Computed values

Compound & Space group & Method & ΔHf [eV atom⁻¹] \\
\hline
ZrAgB & No. 160 & DFT (r2SCAN) & -0.5 \\
NaCe2Br6 & P-31m & r2SCAN+U & -2.1 \\
BaSr2Cu3O6 & No. 123 & r2SCAN+U & -1.8 \\
Mg4Ag & No. 87 & DFT (r2SCAN) & -0.1 \\
SrPt2CuGa & I-4m2 & DFT (r2SCAN) & -0.7 \\
Ba6RhPtAg & No. 163 & DFT (r2SCAN) & -0.4 \\
PrAsTe & No. 62 & r2SCAN+rVV10 & -1.4 \\
Ca2PBr & No. 166 & r2SCAN+rVV10 & -1.8 \\
Sr3BiRhO6 & No. 167 & DFT (r2SCAN) & -2.2 \\
YFeW2O8 & No. 2 & r2SCAN+U & -2.5 \\
Pd6ZnIn5 & No. 71 & DFT (r2SCAN) & -0.6 \\
Ti2PtIn & No. 123 & DFT (r2SCAN) & -0.6 \\
CaCuIn4 & No. 63 & DFT (r2SCAN) & -0.3 \\
Ca4Pt3Cu & Pmm2 & DFT (r2SCAN) & -0.8 \\
Co8Pt3 & No. 12 & DFT (r2SCAN) & -0.1 \\
Ba2PaZrO6 & No. 123 & DFT (r2SCAN) & -3.5 \\